First-principles data

BiAgKCsI<sub>2</sub>Br<sub>4</sub> (space group #119) / HSE06@PBE / calculated E<sub>gap</sub> 1.64 eV
WSiC<sub>2</sub> (space group #156) / GGA-PBE (remark: without LO-TO splitting) / highest Γ-point phonon frequency 766 cm⁻¹
NiCoGeSi (space group #31), (010) surface, d<sub>slab</sub> = 10.6 Å / PET-OMat-S (machine-learned potential) / surface energy per unit area 1.85 J/m^2
Sc<sub>2</sub>SeS<sub>2</sub>, two-dimensional crystal / GGA-PBEsol / electron affinity (EA) 5.16 eV